DFT results

aqueous cleavage of the B-O bond of B(OH)2-OSi(OH)3 (a cluster model of borosilicate glass) by acetic acid, 3 further explicit waters, etchant at 1 mol/L, associative path; ωB97M-V/SMD//B3LYP-D4 (remark: this method missed its lab check); Gibbs energy of the reactant complex relative to the separated reactants (25 °C) 14.9 kJ/mol; Gibbs energy of the first transition state relative to the separated reactants (B-O forms and H transfer, 25 °C) 48.0 kJ/mol; Gibbs energy of the first intermediate relative to the separated reactants (adduct, 25 °C) 47.6 kJ/mol; Gibbs energy of the second intermediate relative to the separated reactants (adduct, 25 °C) 54.7 kJ/mol; Gibbs energy of the third transition state relative to the separated reactants (B-O breaks, 25 °C) 61.1 kJ/mol; Gibbs energy of the product complex relative to the separated reactants (25 °C) 44.9 kJ/mol
breakdown of CHCCH already adsorbed on copper (111) into CHC* and CH*; rev-vdW-DF2; C-C distance in the transition state (breaking bond) 2.10 Å; magnitude of the transition state's imaginary frequency (rigid slab) 352 cm-1; net Bader charge on the adsorbate in the transition state -0.93 e; zero-point correction to the forward barrier -0.08 eV